trigonal indium scandium nitride (InSc2N3) in P3m1, trigonal by HSE06 hybrid DFT → calculated Eg 2.9 eV
orthorhombic barium strontium copper oxide (BaSrCuO3) in Pmmn, orthorhombic by GGA-PBE (remark: doubtful) → magnetic moment per atom 0.0 μ_B/atom
tetragonal hafnium vanadium oxide (HfVO4) in I41md, tetragonal, (1 1 0) surface plane, thickness t = 4.7 Å by GGA-PBE → maximum spin magnetic moment on a single atom 0.701 Bohr magnetons
(11-20) rhombohedral B2 N1 P1 surface in R3m, rhombohedral, thickness t = 4.3 Å by GGA-PBE → work function φ 5.5 eV
cubic ordered Mg2Si0.25Ge0.75 in Pm-3m, cubic by GGA-PBE → G_VRH 43.77 GPa, Hill Young's modulus EH 102.4 GPa, maximum zone-centre phonon frequency ω_max of the modelled cell 328.3 cm-1, mixing energy relative to Mg2Si and Mg2Ge in the Fm-3m structure 0.15 meV per atom, ν (Hill average) 0.169, longitudinal acoustic velocity (polycrystalline average) 6.277 km s⁻¹
(1 0 0) tetragonal B1 C1 La1 surface in I4mm, tetragonal, thickness t = 8.0 Å by r2SCAN+SOC (remark: doubtful: it includes the strain energy of another functional's geometry) → surface energy 0.8 J/m2
monoclinic Rh2Al9 intermetallic in P21/c, monoclinic, (0 0 1) surface plane, thickness t = 4.3 Å by GGA-PBEsol → average nearest-neighbor distance ⟨dNN⟩ 2.443 Å, slab thickness between the outermost nuclei 3.880 Å, minimum nearest-neighbour distance 2.373 Å
trigonal Nb1 S3 Se1 W1 in P3m1, trigonal, phosphorus-for-sulfur substitution (P_S) (site 2 of 3), on 1 of 12 sublattice sites by PBE+D3(BJ) (remark: doubtful) → density of states N(E) averaged over approximately EF ± 0.4 eV 0.475 states/eV per atom
B1 LuN by PET-OMat-S+D3(BJ) (machine-learned potential) → heat of formation -2.1 eV atom⁻¹; vs observed: formation enthalpy -72.2 kcal/mol, or -1.57 eV/atom (NaCl type)
monoclinic barium strontium copper oxide (BaSr3Cu2O6) in C2, monoclinic by MACE-MPA-0 (machine-learned potential) → G_VRH 50.74 GPa, Hill Young's modulus EH 128.8 GPa, ν (Hill average) 0.269
tetragonal hafnium germanide (Hf2Ge) in I4/mcm, tetragonal, neutral vacant hafnium site (Va_Hf), in-plane strain: -2% biaxial, plane: (001), cell size: 24 atoms, μ_Ge at the Ge-rich limit by PET-OMat-S (machine-learned potential) → formation energy E_f 2.3 eV
orthorhombic ordered W0.5Mo0.5Te2 in Pmn21, orthorhombic, nanosheet, number of layers: 1 by PBE+D3(BJ) → average nearest-neighbor distance ⟨dNN⟩ 2.741 Å, out-of-plane distance between the outermost atoms 4.173 Å, unit-cell edge length a 3.434 Å, b lattice parameter 6.281 Å